First-principles data

We ran HSE06 on the (11-20) facet of Ca4In3 in R-3 (14.5 Å thick) and found that its electronic density of states near the Fermi level (within about 0.2 eV) is 0.601 states/eV per atom.
When the (100) facet of PtAuCuIn in I-4m2 (9.9 Å thick) is calculated with LDA (remark: doubtful), the electronic density of states near the Fermi level (within about 0.2 eV) is 0.402 states/eV per atom.
When AuCu3-type YTl3 in Pm-3m is calculated with PBEsol, the electronic density of states near the Fermi level (within about 0.2 eV) is 0.457 states/eV per atom and the avg. Fermi velocity vF is 7.188 10⁵ m/s.
We ran HSE06 on the (100) surface of Sr2Pt2In in C2/c (14.9 Å film) and found that its electronic density of states near the Fermi level (within about 0.2 eV) is 0.432 states/eV per atom.
When SrAgIn2 in R-3m is calculated with HSE06, the electronic density of states near the Fermi level (within about 0.2 eV) is 0.373 states/eV per atom and the avg. Fermi velocity vF is 7.276 10⁵ m/s.
When a (010) film of La3Bi7 (about 13 Å thick) is calculated with BEEF-vdW, the electronic density of states near the Fermi level (within about 0.2 eV) is 0.554 states/eV per atom.
When the (11-20) facet of TiAgIn in P6_3/mmc (4.6 Å thick) is calculated with r2SCAN+D3(BJ), the electronic density of states near the Fermi level (within about 0.2 eV) is 0.993 states/eV per atom.
When the (100) facet of MnAu2Ag in I-4m2 (4.0 Å thick) is calculated with PBEsol (remark: doubtful), the electronic density of states near the Fermi level (within about 0.2 eV) is 0.479 states/eV per atom and the spin polarization ratio near the Fermi energy is -28.44 %.